First-principles data

Ag2Ga3In (R-3m) / r2SCAN / L* 93 / color coordinate a* 0.00 / b* 0.00 / chroma C* 0.00
CaTi3Bi4 (Fmmm) / r2SCAN / L* 76 / color coordinate a* 3 / b* 4 / chroma C* 5
OTa6 (C2/m) / r2SCAN / L* 79 / color coordinate a* 0.00 / b* 5 / chroma C* 5
Mg4Zr3 (I4/mmm) / r2SCAN / L* 81 / color coordinate a* 2 / b* 2 / chroma C* 3
Ta3Nb3Sn2 (Pmm2) / r2SCAN / L* 79 / color coordinate a* 0.00 / b* 3 / chroma C* 3
Al2Ga2LaMg (P-3m1) / r2SCAN / L* 83 / color coordinate a* 1 / b* 3 / chroma C* 4
Sc4NiIr2Zn (R-3m) / r2SCAN / L* 68 / color coordinate a* 5 / b* 7 / chroma C* 8
CaLa2S4Y (P2/m) / r2SCAN / L* 57 / color coordinate a* 8 / b* 21 / chroma C* 23